Computed values

According to rev-vdW-DF2, Ru(acac)3 on clean Cu(111) (molecularly adsorbed at 0.67 per nm²) has a shortest O(adsorbate)-Cu(surface) bond length of 2.03 angstrom.